DFT results

At the mBEEF level, the (100) surface of TaSiP (P4/nmm) (10.2 Å film) shows a work function φ of 4.74 eV.
At the HSE12s level, the (10-11) surface of Mo3N2 (R-3m) (4.9 Å film) shows a theoretical band gap of 0.00 eV.
At the DFT-r2SCAN level, Sc8RuCu2 (C2/m) shows a density of states N(E) averaged over approximately E<sub>F</sub> ± 0.4 eV of 0.721 states/eV per atom.
At the DFT-PBEsol level, the (001) surface of TlI<sub>3</sub> (thallous triiodide) (Pnma, orthorhombic) (film thickness 9.6 Å) shows a specific surface energy of 0.09 J/m2.
According to r2SCAN+D3(BJ)-ATM, the (11-20) surface of Zr3C (R-3m) (9.7 Å film) has a work function φ of 3.08 eV.
At the DD-r2SCANH level, Mg4TeS3 (Amm2) shows a theoretical band gap of 3.86 eV.
At the Stillinger-Weber (force field) level, Hg<sub>2</sub>Zn<sub>3</sub>Te<sub>5</sub> (Cm, monoclinic) shows a V/N of 30.4 Å^3/atom.
At the DFT-HSE06 level, the (11-20) surface of Rh2CoAl (P3m1) (5.4 Å film) (remark: doubtful: it includes the strain energy of another functional's geometry) shows a specific surface energy of 1.86 J/m2.
At the PET-OMat-S (machine-learned potential) level, Mn4FePtNi4 (P4mm) (remark: doubtful: it relaxed to a cell whose proportions differ from the given one's by over 8%) shows an elastic stiffness constant C<sub>44</sub> of 103.8 GPa, a Voigt-Reuss-Hill Poisson ratio ν<sub>VRH</sub> of 0.384, a polycrystalline longitudinal sound velocity of 4.683 km/s, a transverse elastic wave velocity in the polycrystal of 2.029 km/s and a Debye characteristic temperature from elastic data of 292.7 K.
At the HSE03 level, Ta<sub>5</sub>B<sub>2</sub>Si (Fmmm, orthorhombic) shows a density of states N(E) averaged over approximately E<sub>F</sub> ± 0.4 eV of 0.268 states/eV per atom.
At the DFT-HSE06 level, a Nb atom occupying a W lattice site (NbW) in Ca2MnWO6 (P2_1/c) (site fraction 1/4) (remark: not the ground state; doubtful) shows a theoretical largest gap near E<sub>F</sub> of 1.695 eV.
At the vdW-DF3-opt2 level, the (001) surface of TiSe<sub>2</sub> (titanium(IV) selenide) (Fd-3m, cubic) (film thickness 10.0 Å) shows a work function φ of 5.60 eV.
According to DFT-r2SCAN, the (110) surface of Ti<sub>3</sub>W<sub>2</sub>Zn (P4/mmm, tetragonal) (film thickness 9.0 Å) has a density of states N(E) averaged over approximately E<sub>F</sub> ± 0.2 eV of 1.235 states/eV per atom.
According to DFT (LDA), the point defect Bi<sub>Sn</sub> (site 1 of 2) in BaSrSn<sub>2</sub>Se<sub>4</sub> (P2/m, monoclinic) (substituted fraction x = 1/8) (remark: doubtful: it includes the strain energy of another functional's geometry) has a substitutional energy of 0.97 eV.
At the DFT (LDA) level, the (110) surface of RuIrCuAl (P4mm) (6.1 Å film) shows a density of states N(E) averaged over approximately E<sub>F</sub> ± 0.2 eV of 1.040 states/eV per atom.
According to optB88-vdW, the (001) surface of Au3In (Pmmn) (5.1 Å film) has a work function φ of 5.04 eV.
According to DFT-r2SCAN, the (11-20) surface of NiCu3Al (R3m) (9.1 Å film) (remark: doubtful) has a work function φ of 4.38 eV.
According to r2SCAN+SOC, NbC (columbium carbide) (P6<sub>3</sub>/mmc, hexagonal) has a density of states N(E) averaged over approximately E<sub>F</sub> ± 0.4 eV of 0.371 states/eV per atom.
According to DFT-HSE06, the (001) surface of SrPO<sub>3</sub>F (strontium monofluorophosphate) (P2<sub>1</sub>/c, monoclinic) (film thickness 10.3 Å) has a mean nearest-neighbor separation of 1.686 Å, a separation of the film's two opposite outermost atomic planes of 9.341 Å and a shortest interatomic distance of 1.492 Å.
At the DFT-PBEsol level, PdNi (P3m1, trigonal) shows a theoretical band gap of 0.00 eV.
According to DFT (LDA), the (11-20) surface of Pt<sub>2</sub>PdGe<sub>4</sub> (R-3m, rhombohedral) (film thickness 9.9 Å) has a work function φ of 4.91 eV.
At the DFT-r2SCAN level, a neutral Ba vacancy (site 2 of 2) in Ba6PtS5 (C2/m) (36-atom cell) shows a mean outward displacement of first-shell atoms from the defect site of 0.170 Å and a maximum host-atom displacement of 0.284 Å.
According to DFT-r2SCAN, the (100) surface of Co<sub>2</sub>Cu<sub>5</sub> (Immm, orthorhombic) (film thickness 4.9 Å) has a specific surface energy of 1.91 J/m2.
According to DFT-r2SCAN, Li2TlAsI6 (R-3) (remark: doubtful) has a CBM effective mass of 0.55 m₀.
According to r2SCAN+SOC, the (001) surface of Hf<sub>4</sub>TiN<sub>5</sub> (I4/m, tetragonal) (film thickness 6.7 Å) has a density of states N(E) averaged over approximately E<sub>F</sub> ± 0.2 eV of 0.321 states/eV per atom.
At the mBEEF level, Zr<sub>6</sub>PdSn<sub>2</sub> (P31m, trigonal) shows a density of states N(E) averaged over approximately E<sub>F</sub> ± 0.4 eV of 0.963 states/eV per atom.
At the optB86b-vdW level, the point defect Zr<sub>Ti</sub> in TiMoGe<sub>4</sub> (C2/m, monoclinic) (substituted fraction x = 1/6) shows a density of states N(E) averaged over approximately E<sub>F</sub> ± 0.4 eV of 0.394 states/eV per atom.
According to v2-sregTM, mitrofanovite Pt3Te4 (R-3m) has a density of states N(E) averaged over approximately E<sub>F</sub> ± 0.4 eV of 0.335 states/eV per atom.
According to PET-MAD-S 1.6 (machine-learned potential), the neutral point defect Se<sub>Ge</sub> in Y<sub>6</sub>Ge<sub>2</sub>As<sub>3</sub>Se (P-1, triclinic) (supercell size: 36 atoms, reference: pure elements) has an E<sub>f</sub> of -3.43 eV.
According to DFT-r2SCAN, Zr<sub>2</sub>MoWSi<sub>2</sub> (C2/m, monoclinic) has a V/N of 17.2 Å^3/atom.
At the r2SCAN+SOC level, Ta<sub>3</sub>NbP<sub>4</sub> (Imm2, orthorhombic) (remark: doubtful: it includes the strain energy of another functional's geometry) shows an E<sub>f</sub> of -1.04 eV per atom.
At the DFT-HSE06 level, a sheet of Sn2GeS2Se4 shows an electron affinity χ of 5.25 eV.